When Hf2V3Rh (R-3m) (+1% biaxial strain in the (0001) plane) is calculated with LDA, the density of states within about 0.2 eV of the Fermi level is 0.706 states/eV per atom.

When Y4PdNi2Zn (R-3m) is calculated with HISS+SOC, the density of states within about 0.2 eV of the Fermi level is 0.577 states/eV per atom.